crystal; symmetry; case; functional; remark; result
a-InGaZnO₄; -; one Ne atom, at one cell's bottleneck, in a ring of 1 Ga, 1 In, 2 Zn and 4 O atoms, centred 1.48 Å from the nearest atom of the undisturbed glass, closest contact Ne to O 2.21 Å, at the transition state; r2SCAN+rVV10; "a learned potential made the glass; bonds of the glass change"; "harmonic vibrational frequency of the guest's highest mode with the glass atoms frozen 410 cm-1; 2nd highest harmonic frequency from the guest-only partial Hessian 230 cm-1"
TiCpCl3 adsorbed on Si-terminated C54-TiSi2(111) precovered with 3.3 (Cp) per nm²; -; 1.82 nm² cell; r2SCAN+rVV10//rev-vdW-DF2; the same calculation in rev-vdW-DF2 missed its lab check on clean surfaces; E_ads (negative if bound) -0.66 eV
Ir; Fm-3m; cleavage through a sheet of Zn on Ir sites in the (111) plane, 3.91 Zn per nm² or 1 per 4 primitive cells of the plane, neutral cell, cut between atomic planes 2.22 Å apart; r²SCAN; -; "decohesion stress at 0.25 Å opening without atomic relaxation 34.5 GPa; decohesion stress at 0.45 Å opening without atomic relaxation 40.1 GPa; decohesion stress at 0.65 Å opening without atomic relaxation 37.3 GPa; decohesion stress at 0.9 Å opening without atomic relaxation 29.7 GPa; decohesion stress at 1.4 Å opening without atomic relaxation 15.3 GPa; decohesion stress at 2.2 Å opening without atomic relaxation 4.54 GPa"
cubic scandium(III) oxide; Ia3̄; Pd dopant on a Sc site, site 8a, first coordination shell 6 × O, average site–O distance 2.12 Å; r2SCAN with HSE06 band edges; a further charge may be stable; "most positive thermodynamically stable charge state 1 e; lower end of the stable charge-state range -3 e"
single O vacancy near where Al₂O₃ meets the In-terminated (001) face of InP; -; 0.7 Å into the amorphous Al2O3 from interface 2, the lower cation-terminated (001) face of InP against Al2O3, at a site bonded to 2 Al + 1 In; HISS; "one site in one model; a metastable level in HSE06; the same calculation in HSE06 missed its lab check"; Fermi level position above the InP VBM where the stable charge state changes between +1 and 0 0.18 eV
A-type lanthanum(III) oxide; -; pair made of the O vacancy and a Hf dopant on a La site, charge -2, spin 3/2, on the O site with 4 La at a mean 2.39 Å, about C3v symmetry, nucleus: O with 4 La at 2.35 to 2.48 Å, 5.89 Å from the atom with the most spin; DD-PBE0 on HSE06 geometries; the ground state is unsure; "¹⁷O isotropic hyperfine coupling constant -2.21 MHz; electron–nuclear dipolar coupling constant T for ¹⁷O (A∥ = A_iso + 2T) -0.23 MHz; ¹⁷O quadrupole coupling constant -0.68 MHz; atomic spin population (Voronoi partitioning) 0.006 electrons"
tantalum(IV) carbide (TaC); Fm3̄m; unsupported Ø 0.76 nm nanowire with [100] axial orientation, made, 18 atoms/cell, cell formula Ta₉C₉; r²SCAN; -; "broken-bond fraction of the ideal bulk-truncated structure (bulk bonds ≤ 2.68 Å) 22 %; undercoordinated atom fraction (as cut, before relaxation) 89 %"
N₂H₄* → 2 NH₂* on CH₂CHCHCH₂-precovered Ru(0001) (2.0 CH₂CHCHCH₂/nm²); -; simulation cell of 1.02 nm² in the surface plane; RPBE//rev-vdW-DF2; -; "forward activation barrier from the adsorbed reactant 0.31 eV; activation barrier for the back reaction starting from separately adsorbed products 2.09 eV; difference in gas-referenced transition-state energy between the covered and clean surfaces (covered − clean) 0.62 eV"
α-cristobalite SiO₂(101) surface with 4.9 NH₂ groups per nm²; -; "etch step (*O)SiF3 + HF(g) → *OH + SiF4(g) (HF breaking the last Si-O back bond; once the site has reacted with 2 HF), periodic slab with a lateral area of 1.63 nm²"; RPBE//r2SCAN+rVV10; "not checked against measurements; the surface is metastable, as it has a lower form"; "adsorption energy ΔE_ads of the unreacted species (more negative = more strongly bound) -0.45 eV; ΔE_rxn with reactants and products at infinite separation -0.25 eV; ΔE_rxn (separated reactants → separated products, best site found) -0.45 eV; ΔE_rxn from isolated reactants to adsorbed products (before desorption) -0.07 eV"
thermal ALD of NiAl on Al-terminated NiAl(100) from Ni(dmap)2, then AlCl3, then H2; -; doses: 10 Pa for 2 s then 100 Pa for 10 s then 100 Pa for 10 s, with 5 s purges, dmap: 1-dimethylamino-2-propoxide; a mean-field microkinetic model on RPBE//rev-vdW-DF2 (worse than guessing on published processes); "this model missed its lab check; growth from the precursor alone may be false; the precursor already loosens a ligand as it lands; the model has no sink for the precursor's carbon, so any that stays limits growth; saturation is unsure, as dense layers rebuild the surface; unlimited, CVD-like growth from an endless supply of gas, off the film's composition, with solid C favoured; the precursor alone deposits more if its residues can form a compound"; "net Al loading per cycle at T = 300 °C 0.68 atoms/nm²; net Ni loading per cycle at T = 300 °C 2200 atoms/nm²"
indium gallium oxide (amorphous, 1 In per 5 Ga); -; "O atom (neighbours Ga at 1.87 Å (which has 5 O), Ga at 1.97 Å (4 O), In at 2.03 Å (6 O); 3.56 Å from the defect) at an O vacancy (charge 0; the missing O was bonded to 4 Ga; nearest metals Ga at 1.9 Å, Ga at 1.9 Å, Ga at 2.4 Å, Ga at 2.8 Å and Ga at 3.1 Å)"; r2SCAN with half a core hole; "such values missed their lab check; a learned potential made the glass; includes a lasting rearrangement of the glass"; "O K-edge XAS onset shift vs. the same atom in the defect-free structure -1.27 eV; O K-edge XANES centroid shift (same atom, with defect minus without) 0.06 eV"
anatase titanium(IV) oxide; I4₁/amd; Co dopant on a Ti site, charge -2, spin 3/2, about C2 symmetry, nucleus: O with 2 Ti at 1.86 to 1.87 Å and 1 Co at 2.13 Å, 2.13 Å from the atom with the most spin, mean of 2 alike; r2SCAN on HSE06 geometries; in a test radical the isotropic part was over 25% off the all-electron value; "¹⁷O isotropic hyperfine coupling constant -12.8 MHz; electron–nuclear dipolar coupling constant T for ¹⁷O (A∥ = A_iso + 2T) -2.86 MHz"